First-principles data

DFT-r2SCAN run on HfGeSi2N4O2 (P1) (remark: doubtful: it includes the strain energy of another functional's geometry) finished: mixing energy relative to GeSiN2O and HfSiN2O in the Cm structure = 28.15 meV atom⁻¹